1. monoclinic Pd$_{2}$Au$_{3}$Sn$_{2}$ [C2/m, No. 12]: GGA-PBEsol compression modulus 132 GPa